non-crystalline TiO$_{2}$ with 4.1 surface OH groups per square nanometer, reaction O-H* + Ru(tmm)(CO)3 → O-Ru(CO)3(tmm·H)* (Ru(tmm)(CO)3 = tricarbonyl(trimethylenemethane)ruthenium) at a full inhibitor layer of pyridine (bound by pyridine + H* → C5H6N*; 1.4 per nm²), in-plane cell area 1.46 nm², pressure of the gas 10 Pa by transition-state theory on optB88-vdW//r²SCAN+rVV10 (remark: not checked against measurements; a higher saddle may lie on the way; an unconfirmed saddle; one patch of a glass that a learned potential made; the reference layer relaxed to a lower form; with estimated vibrations) → Arrhenius parameter E$_{a}$ for the rate constant from the adsorbed state at 250 °C 0.97 eV, log10 of the rate constant from the adsorbed state in s⁻¹ at 250 °C 4.0, lg(k$_{rev}$/s⁻¹), T = 250 °C 6.3, log₁₀ of the forward reaction rate per surface site (s⁻¹) at 250 °C, back reaction ignored -2.1
polar-oriented GaN with SiO$_{2}$ overlayers, Ga atom (bonded to 4 N at 1.92 to 1.99 Å; 1.3 Å into the GaN from the interface at the N face (000-1) of GaN) in a stack by r²SCAN ΔSCF on HSE06 geometries (remark: atoms' shifts narrowly missed their lab check; one small model of the interface) → core-level shift (CLS) of Ga 2p from its mean binding energy at interior sites of the GaN 0.20 eV
amorphous indium gallium zinc oxide with an atomic ratio of In:Ga:Zn = 3:1:2, O atom (bonded to 1 In, 1 Ga and 1 Zn at 1.94 to 2.16 Å), quenched structure 2, no defects by r2SCAN (remark: such values missed their lab check; a learned potential made the glass) → nuclear quadrupole coupling constant C_Q of ¹⁷O -4.03 MHz, electric field gradient asymmetry parameter 0.13
CHCHCO* → CHCHC* + O* on Rh(211) by optB88-vdW//rev-vdW-DF2 (remark: the same calculation in rev-vdW-DF2 missed its lab check) → E$_{TS}$ − E$_{IS}$, with the adsorbed reactant as initial state 0.96 eV
amorphous form of AlOF, reaction Al(OCH3)2* + F* + Si(CH3)3(OCH3)(g) → Al(OCH3)3* + SiF(CH3)3(g) at a top Al atom (originally bonded to 4 F and 2 O), 1.39 nm² supercell with the surface rebuilt by r²SCAN+rVV10 (remark: not checked against measurements; one site of one small amorphous model) → ligand-uptake reaction energy -0.20 eV
Ge(100)-(2×1):H with one H per dimer atom, reaction BuSH → SBu* + H* (by S-H scission; BuSH = butanethiol), in-plane cell area 1.28 nm², pressure of the gas 10 Pa by transition-state theory on ωB97M-V//r²SCAN+rVV10 (remark: r2SCAN+rVV10 missed its lab check on sticking probabilities; the product can fall back, so it assumes a further step that takes 1 s) → log10 of the net rate per site in s⁻¹ at 150 °C, ignoring competing reactions -14.1, log10 of the net rate per site in s⁻¹ at 250 °C, ignoring competing reactions -11.4, log10 of the net rate per site in s⁻¹ at 350 °C, ignoring competing reactions -10.0, log10 of the net rate per site in s⁻¹ at 450 °C, ignoring competing reactions -10.3
hcp Mg (P63/mmc), r2SCAN structure by LAK → product of bulk resistivity and electron mean free path for current along a, with constant mean free path 11.7 ×10⁻¹⁶ Ω m², (ρ₀λ)_c, constant mean free path 9.98 ×10⁻¹⁶ Ω m², ρ$_{0λ}$ from the directionally averaged conductivity in the constant-mean-free-path approximation 11.1 ×10⁻¹⁶ Ω m²
bare Cu(111) surface, isopropoxodimethylaluminium adsorbed, 0.88 nm² of surface per supercell by transition-state theory on optB88-vdW//r²SCAN+rVV10 (remark: not checked against measurements) → Arrhenius parameter E$_{a}$ of molecular desorption at 250 °C 1.24 eV, log10 k$_{des}$ (k$_{des}$ in s⁻¹) for desorption of the intact molecule at 150 °C 3.6, log10 k$_{des}$ (k$_{des}$ in s⁻¹) for desorption of the intact molecule at 250 °C 6.4, log10 k$_{des}$ (k$_{des}$ in s⁻¹) for desorption of the intact molecule at 350 °C 8.3, log10 k$_{des}$ (k$_{des}$ in s⁻¹) for desorption of the intact molecule at 450 °C 9.6